First-principles data

Formula  Space group  System  Functional  Theoretical smallest direct gap [eV]
tetragonal La₂ScAlO₆  P4/mmm, no. 123  at 5 gigapascals  GGA-PBE  2.960